Computed values

Hf₀.₅Zr₀.₅O₂ in the polar orthorhombic Pca2_1 phase, (111)-oriented film at +2% epitaxial strain, biaxial, one Hf₁₆Zr₁₆O₆₄ special quasirandom structure, uniform switching in which polar layers become spacers and vice versa
functional: r2SCAN+rVV10
remark: another path to the same state is lower
transition-state cell volume normalised by the number of cation sites: 35.89 Å^3
calculated VBM–CBM gap (at the transition state): 5.08 eV

gaseous BMe(NMe3), name: methyl(trimethylamine)boron
functional: ωB97M-V without VV10//ωB97X-D3(BJ)
permanent dipole moment: 5.76 D